First-principles data

[r2SCAN+rVV10] HfTaTe₄ (C2/m): formation energy = -0.66 eV/atom
[r²SCAN] YScCuAl (F4̄3m): states at the Fermi level = 0.65 per eV per atom